Computed values

DFT-r2SCAN predicts that stannite CZGSe has a rms displacement along one axis at 298 K (Cu) of 0.127 Å, a rms displacement along one axis at 298 K (Zn) of 0.115 Å, a rms displacement along one axis at 298 K (Ge) of 0.091 Å and a rms displacement along one axis at 298 K (Se) of 0.097 Å.

DFT-r2SCAN gives B2 IrAl (Pm-3m, #221) a computed band gap with spin-orbit coupling of 0.00 eV.

DFT-r2SCAN predicts that Ca2ZrIr3 (P63/mmc, #194) has a phonon energy below which half of the resistivity at 77 K lies of 6.9 meV.

r2SCAN+SOC gives electrons in OsAl2 (I4/mmm) (remark: The undoped crystal's own electrons and holes change the coefficient by 10 μV/K or more up to 10¹⁹ per cm³ at 600 K and up to 10²⁰ at 900 K, and the second set's often at heavier doping and lower temperature too. Those values, of which some even have their sign reversed, hang on the gap, and on giving electrons and holes the same relaxation time. HSE06 gives these bands a gap of 1.05 eV) a highest power factor over relaxation time (300 K) of 24 ×10¹⁰ W/(m K² s), a highest power factor over relaxation time (600 K) of 70 ×10¹⁰ W/(m K² s) and a highest power factor over relaxation time (900 K) of 110 ×10¹⁰ W/(m K² s).